Calculated properties

At the r²SCAN level, a Zn atom (bonded to 4 O; 3.10 Å from the defect) at interstitial H (charge +1; as a hydroxyl; nearest metals In at 2.6 Å, In at 2.6 Å, Ga at 2.8 Å, Zn at 3.1 Å and In at 3.1 Å) in amorphous InGaZnO4 of low density (5.53 g/cm³) (remark: not checked against measurements; a learned potential made the glass; includes a lasting rearrangement of the glass; without the cell's charged background, about 0.2 eV higher per unit of positive charge; with the core hole its sign may differ) shows an initial-state ΔBE(Zn 1s) vs. the Zn mean in the defect-free film of 0.30 eV and a Zn 1s binding energy shift in the initial-state approximation, relative to the same atom without the defect of 0.03 eV.